Q: What does DFT-PBEsol give for monoclinic AuLaSe2 [C2/m] (under biaxial strain of -3% in the (001) plane, other dimensions fixed) (remark: doubtful)?
A: The ⟨ε_∞⟩ is 9.765 and the long-wavelength index of refraction (isotropic average) is 3.125.